DFT results

compound & space group & functional & result \\
\hline
SrCo(SeO4)2 & R-3 & r²SCAN+U & site-projected magnetic moment of Co 2.65 μ_B \\
CeCoCd & Cmcm & r²SCAN & average volume per atom 19.9 Å^3/atom \\
CsPO2F2 & Pnma & r²SCAN & electron density-of-states effective mass 0.52 mₑ; N_C (300 K) 9.5e+18 per cm³; spacing of the two lowest CBs 1.33 eV; effective mass (holes) 29 mₑ; density of states effective mass of holes 21 mₑ; effective valence band density of states (300 K) 2.5e+21 per cm³ \\
SeF & P1 & r²SCAN+rVV10 & energy separation ΔE to the next valence band 0.38 eV \\
Ba2Bi & Pnma & r²SCAN+rVV10 & barium 5p occupation number per atom 6.0; occupied Ba 5p band centre relative to E_F -14.62 eV; bismuth 6s occupation number per atom 1.8; occupied Bi 6s band centre relative to E_F -10.50 eV; bismuth 6p occupation number per atom 4.9; occupied Bi 6p band centre relative to E_F -2.06 eV \\
C2H6MgO6 & Pbca & r²SCAN+rVV10 & principal component of the electric field gradient at the magnesium site -0.46 ×10²¹ V/m²; EFG asymmetry parameter η at the Mg site 0.79; unsigned quadrupole coupling constant (QCC) of Mg 2.23 MHz; highest pure quadrupole resonance frequency of magnesium 0.611 MHz; principal component of the electric field gradient at the carbon site 4.44 ×10²¹ V/m²; EFG asymmetry parameter η at the C site 0.49 \\
PdSb2O6 & P-31m & r²SCAN & hull distance 15 meV per atom; cohesion energy 4.13 eV atom⁻¹; density ρ 6.69 g/cm^3; formation energy with SOC -1.210 eV atom⁻¹ \\
TlTiHF6 & P1 & r²SCAN shifted to the HSE06 gap & n (λ = 589 nm, E at 38° to c) 1.62; index of refraction at 589 nm along a principal axis tilted 29° from a 1.66; n (λ = 589 nm, E at 52° to c) 1.70 \\